Computed values

Within the RPA on formation and cohesion (on r2SCAN's orbitals), NaIrF$_5$ [C2/c] is found to have an E$_{coh}$ (RPA) of 3.58 eV atom⁻¹ and an E$_f$ (RPA) of -1.89 eV atom⁻¹.

AcNiZn$_2$ [Cmcm] was studied in DFT (r2SCAN), where its cell volume per atom equals 20.0 Å3/atom.

Within r2SCAN+rVV10, MgGaAlS4 [I-4] is found to have a magnetization M of 0.00 μB per atom.

Lu$_2$IrGe$_2$ [C2/m] was studied in DFT (r2SCAN), where its magnetization M equals 0.00 μB per atom.

Within r2SCAN, at 300 K with vibrations, TiCoRuAl [F-43m] is found to have a r2SCAN volume at 300 K including vibrational effects of 13.05 Å3/atom.

Within DFT (r2SCAN), YPaO$_4$ [I4$_1$/amd] is found to have a B$_0$ of 210 GPa.

Within r2SCAN+D4, the (1 0 1) facet of C$_6$O$_3$N$_6$ [P2$_1$] is found to have an E$_{surf}$ of 0.16 J/m².

TaPt$_8$ [I4/mmm] was studied in DFT (r2SCAN), where its theoretical band gap E$_g$ equals 0.00 eV.

Within DFT (r2SCAN), Ba$_2$HgTeO$_6$ [R$\bar{3}$] is found to have a cell volume per atom of 15.2 Å3/atom.

Within hybrid DFT (HSE06), Ruddlesden-Popper SrLa$_2$Al$_2$O$_7$ is found to have a theoretical minimum direct energy gap of 4.73 eV, a ρ of 6.14 g/cm³ and a decomposition energy (negative if stable) of 8 meV per atom.

Experiment gives NaBO2 (R-3c) a density of 2.464 g/cm³ (hexagonal). Within DFT (r2SCAN), NaBO$_2$ [R$\bar{3}$c] is found to have a ρ of 2.56 g/cm³, a decomposition energy (negative if stable) of -30 meV per atom and a cohesive energy of the solid of 5.66 eV atom⁻¹.

Within r2SCAN+U, NbV$_2$O$_6$ [P1] is found to have a cell volume per atom of 11.4 Å3/atom.

Within DFT (r2SCAN), Ti$_2$TaMo$_2$ [R$\bar{3}$m] is found to have a cell volume per atom of 16.4 Å3/atom.

Hf2Zr3In3 [P63/mcm] was studied in DFT (r2SCAN) (remark: the magnetic order is undecided), where its largest site-resolved magnetic moment equals 0.22 Bohr magnetons, its saturation magnetisation μ_0M_s equals 0.07 T, its unsigned degree of spin polarisation at E$_F$ equals 16 % and its magnetic energy difference ΔE = E$_{other}$ − E$_{FM}$ (lowest-energy other order) equals 4 meV per magnetic atom.

Within r2SCAN+U, TiV2O4 [Fd-3m] is found to have a ΔH$_f$ of -2.69 eV atom⁻¹.

Ce$_2$PbH$_2$ [I4/mmm] was studied in DFT (r2SCAN), where its magnetization M equals 0.00 μB per atom.